{"compound": "orthorhombic zinc silicon nitride", "space_group": "Pna2_1", "system": "antimony substitutional on zinc (Sb_Zn), 1 out of 8", "method": "GGA-PBEsol", "calculated E_gap (HOMO-LUMO) [eV]": 0.268}
{"compound": "Nb2Cs5S4Cl9", "space_group": "Immm", "system": "tellurium substitutional on chlorine (Te_Cl) (site 2 of 3), 1 out of 18", "method": "r2SCANh", "calculated E_gap (HOMO-LUMO) [eV]": 1.210, "M_tot per cell [μ_B]": 1, "maximum local spin moment [μ_B]": 0.390}
{"compound": "trigonal tellurium", "space_group": "P3_121", "system": "neutral single vacancy (V_Te), 27-site supercell", "method": "r²SCAN", "calculated E_gap (HOMO-LUMO) [eV]": 0.000}
{"compound": "ZrInAgTe3", "space_group": "P-1", "system": "sulfur substitutional on tellurium (S_Te) (3-fold site), 1 out of 18", "method": "GGA-PBEsol", "calculated E_gap (HOMO-LUMO) [eV]": 0.000}
{"compound": "CdRb2Ge", "space_group": "Cmcm", "system": "bismuth substitutional on germanium (Bi_Ge), 1 out of 8", "method": "GGA-PBEsol", "calculated E_gap (HOMO-LUMO) [eV]": 0.000}
{"compound": "Ga6PAs2Sb3", "space_group": "P1", "system": "Sn substituting for Sb (site 3 of 3), 1 in 6", "method": "r²SCAN", "calculated E_gap (HOMO-LUMO) [eV]": 0.000}
{"compound": "Zn2NI", "space_group": "Pnma", "system": "tellurium substitutional on iodine (Te_I), 1 out of 8", "method": "GGA-PBEsol", "calculated E_gap (HOMO-LUMO) [eV]": 0.211}
{"compound": "AlGaIn6P8", "space_group": "R3m", "system": "neutral interstitial lithium (Li_i), 48-site supercell", "method": "HSE", "calculated E_gap (HOMO-LUMO) [eV]": 0.000}
{"compound": "MoW3S2Te6", "space_group": "Pmm2", "system": "antimony substitutional on tungsten (Sb_W) (site 3 of 3), 1 out of 6", "method": "r²SCAN", "calculated E_gap (HOMO-LUMO) [eV]": 0.000}
{"compound": "Pb4SSe3", "space_group": "Imm2", "system": "neutral selenium vacancy (V_Se) (site 1 of 2), 32-site supercell", "method": "r²SCAN", "calculated E_gap (HOMO-LUMO) [eV]": 0.000}
{"compound": "Pb5Se4Te", "space_group": "I4/mmm", "method": "GGA-PBEsol", "calculated E_gap (HOMO-LUMO) [eV]": 0.137}
{"compound": "barium disilicide (BaSi2)", "space_group": "P4_332", "system": "lead substitutional on silicon (Pb_Si), 1 out of 32", "method": "r2SCAN+rVV10", "calculated E_gap (HOMO-LUMO) [eV]": 0.158}